Calculated properties

* PtS2F2 in C2/m, on the lattice of NiS2F2: rev-vdW-DF2 density of states within about 0.2 eV of the Fermi level 0.637 states/eV per atom
* L12 TiCo3 in #221: r2SCAN (remark: doubtful) magnetic moment 0.70 μB/atom
* ordered NbPd2In0.5Ga0.5 in #47, shear strain of +2.25% between the [001] and [100] directions: HSE06 density of states within about 0.2 eV of the Fermi level 0.508 states/eV per atom, energy relative to the unstrained cell 2.377 meV/atom, shear stress 2.093 GPa
* Mg2In2Se3Te2 in #164, cell parameters taken from Mg2In2S3Te2: rev-vdW-DF2 hole mass (harmonic mean over directions) 0.237 m_e
* U2IrC2 in #139: r2SCAN density of states within about 0.2 eV of the Fermi level 0.766 states/eV per atom, spin polarisation near the Fermi level 66.99 %, largest spin moment on one atom 1.151 μB
* ordered BeSn0.5Ge0.5As2 in #82: r2SCAN (remark: doubtful) electron effective mass 0.32 m_e
* RbNa2Ag3P2 in #166: TASK hole mass (harmonic mean over directions) 0.338 m_e
* AgMnTe2 in R3m: BLYP (remark: not the ground state) density of states within about 0.2 eV of the Fermi level 0.474 states/eV per atom, mean Fermi velocity 3.811 10⁵ m/s, spin polarisation near the Fermi level 54.32 %, largest spin moment on one atom 3.933 μB